Computed values

- Ti(0001) [P6_3/mmc] grown on WSe2(0001) [P6_3/mmc]: r2SCAN+rVV10 shortest distance across 2.56 Å, interface dipole 0.429 eV
- Al(110) [Fm-3m] grown on SnSe(100) [Pnma]: r2SCAN+rVV10 shortest distance across 2.63 Å, interface dipole 0.267 eV
- IrO2(101) [P4_2/mnm] grown on AlInN2(110) [Pmc2_1] [wurtzite (10-10)]: r2SCAN+rVV10 shortest distance across 1.82 Å, interface dipole 0.392 eV
- P63/mmc Zr(10-10) on Pna21 MgGeN2(100): r2SCAN+rVV10 shortest distance across 2.02 Å, interface dipole 0.0522 eV
- Pt(110) [Fm-3m] grown on CaTiO3(010) [Pnma], coincidence cell 4: r2SCAN+rVV10 shortest distance across 2.06 Å, interface dipole 0.850 eV
- Fm-3m CoSi2(111) on P-3m1 CaO2H2(0001): r2SCAN+rVV10 shortest distance across 2.85 Å, interface dipole 0.702 eV